Computed values

We ran GGA-PBE on the (110) surface of TaVC2 (space group P4/mmm) (8.7 Å film) and found that its mean distance to the nearest neighbour is 2.074 Å, its distance between the film's outermost nuclei is 6.636 Å and its shortest distance between two atoms is 1.937 Å.
When ordered TiSe0.5S0.5 (100) (space group Imm2) (d_slab = 10.0 Å) is calculated with GGA-PBE, the mean distance to the nearest neighbour is 2.487 Å, the distance between the film's outermost nuclei is 9.118 Å and the shortest distance between two atoms is 2.411 Å.